Computed values

compound & symmetry & system & theory & d$_{min}$(Re–O), q = +3 [angstrom] & magnitude of the Re displacement from its lattice site for defect charge +3 [angstrom] & d$_{min}$(Re–O), q = +2 [angstrom] & magnitude of the Re displacement from its lattice site for defect charge +2 [angstrom] & d$_{min}$(Re–O), q = +1 [angstrom] & magnitude of the Re displacement from its lattice site for defect charge +1 [angstrom] \\
\hline
HfZrO$_{4}$ (HZO) & Cmmm, #65 & Re atom occupying a Zr lattice site & DD-RSH-CAM & 1.85 & 0.00 & 1.86 & 0.00 & 1.94 & 0.00 \\